Calculated properties

compound  space group  theory  result
YCuO₂  C2/m  r2SCAN+U  area-weighted mean surface energy from the Wulff construction 0.77 J/m²; percentage of total facet area from the dominant form in the equilibrium morphology 38 %; Wulff shape flatness 1.1; equilibrium crystal shape (ECS) elongation 1.4; Wadell sphericity of the Wulff polyhedron 0.83; formation energy E_f of 5 nm NPs -2.528 eV per atom
Cs₂H  P4₂/mnm  DFT (r2SCAN)  maximum local magnetic moment 0.05 Bohr magnetons; magnetisation μ0M 0.06 T; Fermi-level spin polarization magnitude 15 %